r2SCAN+rVV10 run on one Cs atom on defect-free freestanding single-layer 1T-ZrS2 (remark: not checked against measurements; may not be converged) finished: penetration barrier through the sheet from the landing site = 7.85 eV
HSE06+rVV10 on r2SCAN+rVV10 geometries run on one Fe atom on suspended single-layer 1H-WS2 with two vertically aligned S vacancies, one per face (remark: not checked against measurements) finished: penetration barrier through the sheet from the landing site = 3.87 eV
rev-vdW-DF2 on r2SCAN+rVV10 geometries run on Ni adatom on freestanding 1H-MoS2 (monolayer, ε = 6% biaxial tension) with one S vacancy on each side, nearest to each other (remark: not checked against measurements; the saddle is unconfirmed; a lower path may be missing; leaving the opening costs more; this method shows no barrier at that structure) finished: penetration barrier through the sheet from the landing site = -0.03 eV
r2SCAN+rVV10 run on Ga on free-standing 1L h-BN with an H-passivated single-ring hexavacancy, one H on each of its 6 edge atoms (remark: not checked against measurements) finished: penetration barrier through the sheet from the landing site = 0.87 eV, E_b for penetration through the sheet, from the most stable site = 1.02 eV
rev-vdW-DF2 run on single Cu atom on unsupported 1H-phase TaS2 monolayer with one substitutional O at an upper-face S site (remark: not checked against measurements) finished: E_a for penetration of the sheet from above, from the landing site = 2.43 eV, penetration barrier from below, relative to the landing site = 2.84 eV
r2SCAN+rVV10 run on one magnesium adatom on free-standing graphene bearing a Stone-Wales defect (remark: not checked against measurements) finished: penetration barrier through the sheet from the landing site = 4.91 eV
r2SCAN+rVV10 run on one Cs atom on free-standing graphene with a divacancy whose 4 rim atoms are replaced by O (remark: not checked against measurements) finished: penetration barrier through the sheet from the landing site = 6.17 eV
HSE06+rVV10 on r2SCAN+rVV10 geometries run on one Ru atom on free-standing pristine monolayer InSe (remark: not checked against measurements; may not be converged; a trap on the path costs more to leave; this method shows no barrier at that structure) finished: penetration barrier through the sheet from the landing site = -0.13 eV